DFT results

Ni2ZrHfGe2 (P-4m2)
functional: the study of doping limits (r2SCAN, against HSE06's band edges)
p-type pinning level E_pin − E_VBM: -0.44 eV
n-type pinning energy below the CBM: -0.97 eV